Q: What does r2SCAN+rVV10 give for Ge$_{4}$S$_{2}$TeSe (Pm, no. 6)?
A: The volume is 23.7 Å³/atom.